Computed values

* Mo2ReS5Te (Cm, monoclinic), 2D sheet, 1 layer: rVV10 formation energy from the elements -0.56 eV per atom